Compound  Symmetry  System  Theory  Remark  Q (V_Ru mechanism, equilibrium, Ru-rich, from the most stable site) [eV]  Al-rich equilibrium activation enthalpy of diffusion via V_Ru, with its most stable site as the zero of energy [eV]
RuAl  Pm-3m, No. 221  solute Pd atoms, chemical potentials bounded by the elemental phases or spontaneous vacancy formation, competing compounds not considered  PBEsol on r2SCAN geometries  the same calculation in r2SCAN missed its lab check  4.10  2.85